rhombohedral SrCaNCl (R3m); HSE06@PBE; calculated band gap E$_{g}$ 3.38 eV
trigonal SrCu$_{2}$As$_{2}$ (P-3m1), under biaxial strain of +2.4% in the (0001) plane, other dimensions fixed; CHGNet 0.3.0 (machine-learned potential); energy difference ΔE with respect to the unstrained lattice 8.478 meV atom⁻¹; mean in-plane stress σ$_{∥}$ (positive = tensile) 2.590 GPa
monoclinic GeZrO$_{4}$ (P2$_{1}$/m), ε_[010] = +2%, uniaxial; PBE; electron effective mass m* 1.06 m_e
FeSe, sheet, +1.5% biaxial strain in its plane; PBE (remark: doubtful); lowest zone-centre optic mode frequency (negative when imaginary) 146.8 cm⁻¹
2H-SiC (P63mc); PBEsol; bulk modulus K 223 GPa [experiment: SiC (phase not stated): bulk modulus 227 GPa]
trigonal LiCaGaAs$_{2}$ (P3m1), under biaxial strain of -3.6% in the (0001) plane, other dimensions fixed; PBEsol (remark: without LO-TO splitting); maximum zone-center phonon frequency (no LO-TO splitting) 427 cm⁻¹
rhombohedral NaGdSSe (R3m), (0001) plane strained biaxially by -3%; MACE-MPA-0 (machine-learned potential); energy difference ΔE with respect to the unstrained lattice 13.95 meV atom⁻¹; mean in-plane stress σ$_{∥}$ (positive = tensile) -3.079 GPa
orthorhombic ZnHgSeTe (Pmm2), (001) plane strained biaxially by +1.5%; PBEsol; energy difference ΔE with respect to the unstrained lattice 1.799 meV atom⁻¹; mean in-plane stress σ$_{∥}$ (positive = tensile) 0.756 GPa
tetragonal Al$_{2}$AsSb (P-4m2), ε_[110] = +2%, uniaxial; PBEsol; mean transverse normal strain -0.646 %
cubic barium stannate, (110) plane strained biaxially by -2.4%; rigid-ion Morse (force field); lowest zone-centre optic mode frequency (negative when imaginary) 138.3 cm⁻¹
orthorhombic Sc$_{4}$O$_{4}$TeSe (Cmmm); PBEsol (remark: doubtful); electron effective mass m* 2.04 m_e
monoclinic Sr$_{2}$HfZrO$_{6}$ (C2/m); PBE; unit-cell parameter a 10.08 Å; b-axis lattice constant 5.846 Å; unit-cell parameter c 5.855 Å; volumetric mass density 6.391 g cm⁻³; average nearest-neighbor distance ⟨d$_{NN}$⟩ 2.179 Å